{"formula": "ordered Rb0.5K1.5SnI6", "sg": "#1", "xc": "GGA-PBEsol", "excess enthalpy over a mechanical mixture of P21/c K2SnI6 and P21/c Rb2SnI6 [meV/atom]": 1.085}